Computed values

Crystal & Space group & Case & Method & Remark & ΔE$_{f}$ [eV] \\
\hline
GaAl7P8 & P3m1 & neutral Al-on-Ga antisite, 64-atom cell, from the pure elements & HSE & doubtful: it includes the strain energy of another functional's geometry & -0.4 \\